Calculated properties

1. Bi diffusion in the Σ9 symmetric tilt grain boundary of fcc Cu with (221) boundary plane and [1$\bar{1}$0] tilt axis: DFT-PBEsol (remark: the same calculation in r2SCAN missed its lab check) E$_{m}$ of the Bi–vacancy complex on Cu sites, ∥ [1$\bar{1}$0] 1.09 eV, activation energy for migration of the Bi interstitial or interstitialcy along [11$\bar{4}$] 0.77 eV